Calculated properties

At the r²SCAN+rVV10 level, a wurtzite Al₀.₆₇Sc₀.₃₃N(0001) thin-film capacitor with its top and bottom Pt(111) electrodes shorted together (8 cation planes thick, ordered alloy with zigzag chains of the rarer cation, fcc Pt strained to fit the film, abrupt single-domain model, with Al in place of all the outermost cations at its top interface, polarized away from the top interface, at the interface that the polarization points toward) (remark: not checked against measurements) shows an area-normalised count of contacts from film aluminum to electrode platinum of 7.2 per nm², a min. contact length (film Al to electrode Pt) of 2.54 angstrom, a mean separation of film Al and electrode Pt atoms in contact across the interface of 2.54 angstrom, an area-normalised count of contacts from film scandium to electrode platinum of 14.5 per nm², a min. contact length (film Sc to electrode Pt) of 2.69 angstrom and a mean separation of film Sc and electrode Pt atoms in contact across the interface of 3.14 angstrom.